crystal	symmetry	case	method	remark	work function [eV]
beta-PtO2	Pnnm	(001) surface, 7.9 Å film	TASK	-	5.42
Ti2Cr2CN3(11-20)	R-3m, No. 166	slab thickness = 5.9 Å	hybrid DFT (HSE06)	doubtful	3.77
Zr3CoGe2(001)	Pnma, No. 62	slab thickness = 10.4 Å	DFT (r2SCAN)	-	4.06
AgAl8(101)	I4/mmm, No. 139	slab thickness = 10.9 Å	hybrid DFT (HSE06)	-	4.24
Ta5Co(010)	Cmmm, No. 65	slab thickness = 6.6 Å	r²SCAN+rVV10	-	4.83
AgCu3Al2(11-20)	P3m1, No. 156	slab thickness = 5.5 Å	hybrid DFT (HSE06)	doubtful: the cells may differ in a second way, such as a distortion that only some of them made, so their differences needn't come from the stated change	4.17
Rh5Cu(010)	C2/m, No. 12	slab thickness = 7.5 Å	hybrid DFT (HSE06)	-	5.13
Sr3Rh4Zn2(001)	C2/m, No. 12	slab thickness = 8.3 Å	DFT-PBEsol	-	2.95
YTi2Co2(100)	I4/mmm, No. 139	slab thickness = 16.4 Å	r²SCAN+rVV10	-	3.85
TiGe(001)	Cmcm, No. 63	slab thickness = 12.8 Å	r²SCAN+SOC	-	3.98
Pt3Sn(0001)	P6_3/mmc, No. 194	slab thickness = 9.2 Å	DFT (r2SCAN)	-	5.18
AgTeI	C2/m	(110) surface, 11.7 Å film	DFT (r2SCAN)	doubtful	5.64